First-principles data

Crystal  Symmetry  Theory  Hole effective mass (harmonic mean over directions) [m_e]
HgLiRbTe2  I-4m2, No. 119  optPBE-vdW  0.194